DFT results

Calculations on an O atom (bonded to 4 Zn; 3.94 Å from the defect) at an O vacancy holding two H (charge 0; as two H on metals; the missing O was bonded to 2 Ga and 1 Zn; nearest metals Ga at 1.8 Å, Ga at 2.1 Å, Zn at 2.1 Å, Ga at 3.5 Å and Zn at 3.7 Å) in Ga-Zn-O in the amorphous phase (Ga:Zn at. ratio 1:1) with r²SCAN (remark: such values missed their lab check; a learned potential made the glass) yield a quadrupole coupling C_Q of ¹⁷O of 2.01 MHz and a field-gradient asymmetry η of 0.52.
With LAK on r2SCAN geometries, we obtain for an O atom (bonded to 2 In and 2 Zn; 3.62 Å from the defect) at an O vacancy with one H 4.1 Å away (charge -1; as H on metal; the missing O was bonded to 2 In and 2 Zn; the metals nearest to the vacant site are Zn at 1.6 Å, In at 1.8 Å, In at 2.5 Å, In at 3.1 Å and Zn at 3.3 Å) in In-Zn-O in the amorphous phase (In:Zn at. ratio 1:1) (remark: such values missed their lab check; a learned potential made the glass; metals trap two of the electrons, and in HSE06 such forms are almost never as stable as charge +1) a quadrupole coupling C_Q of ¹⁷O of 1.75 MHz.